Computed values

## Au₂Ga₂S₃Te [No. 5]
DFT-PBEsol results
remark: doubtful
theoretical minimum direct band gap: 0.856 eV

## CsSe₃ [No. 2], +0.8% strain applied along the [001] axis
DFT (r2SCAN) results
electron band mass: 1.06 m_0

## SrPtGe [No. 198]
rMGGAC results
electronic density of states near the Fermi level (within about 0.4 eV): 0.245 states/eV per atom

## Na2H11PO8 [Pmn21], +1.5% uniaxial strain along [100]
CAM-B3LYP results
theoretical band-gap energy: 10.30 eV